Simulation summary

Task: estimate the r2SCAN+D4 result for the (010) surface plane of ordered Ta0.5Nb0.5WS4 [#25].
Answer: γ_surf 0.17 J m-2